Calculated properties

formula, case, method, shortest adsorbate–surface Cl–Cu distance [Å]
"atomic Cl adsorbed on Cu(100), with half a layer of Cl in fourfold hollows (c(2×2))", coverage 0.99 per nm², r2SCAN+rVV10, 2.35